Q: What does Boltzmann transport at a constant relaxation time (r2SCAN's bands fitted to HSE06's, without spin-orbit coupling) give for NaS<sub>2</sub>Sc (space group R-3m) (temperature: 300, bands: hse06, doping: 18)?
A: The n-type Seebeck coefficient S at 10¹⁸ cm⁻³ and 300 K (CRTA) is -565 μV/K, the conductivity effective mass m<sub>c</sub>* at an electron concentration of 10¹⁸ cm⁻³ and 300 K is 0.66 m0, the N<sub>v</sub>*K* (n-type, n = 10¹⁸ cm⁻³, T = 300 K) is 4.3, the (S²σ)_max for electron doping (CRTA, τ = 10 fs, T = 300 K) is 14.7 μW/(cm K²), the peak thermoelectric power factor (PF) for electrons along the most favorable axis at 300 K with a constant relaxation time of 10 fs is 17.4 μW/(cm K²) and the thermoelectric power factor (PF) anisotropy ratio, best/worst axis, with electron doping optimized for the best axis (T = 300 K) is 1.9.

Task: estimate the a constant relaxation time in r2SCAN with spin-orbit coupling result for P<sub>2</sub>SeZn<sub>4</sub> (space group I-4m2) (temperature: 300, doping: 18).
Answer: n-type Seebeck coefficient S at 10¹⁸ cm⁻³ and 300 K (CRTA) -265 μV/K and Seebeck coefficient at 300 K and a hole concentration of 10¹⁸ cm⁻³ in the constant relaxation time approximation 480 μV/K